First-principles data

Formula  System  Theory  Remark  Result
H_i point defect near the interface of a-HfO₂ on a-Al₂O₃  1.1 Å into the amorphous Al2O3 from interface 1, bonded to 1 O at charge +1, bonded to 1 Al + 1 Hf at charge -1  r²SCAN  one site in one model; a metastable level in HSE06; its depth differs with its charge; the same calculation in HSE06 missed its lab check  (+1/0) charge transition level above the VBM of amorphous HfO₂ 4.29 eV
near-interface Ta_Hf in an a-HfO₂/a-SiO₂ stack  0.1 Å into the amorphous HfO2 from interface 2, at a site bonded to 7 O  HISS  one site in one model; a metastable level in HSE06; includes a wider rearrangement of the stack; the same calculation in HSE06 missed its lab check  (+1/0) charge transition level above the VBM of amorphous HfO₂ 4.82 eV; (0/-1) charge transition level above the VBM of amorphous HfO₂ 4.81 eV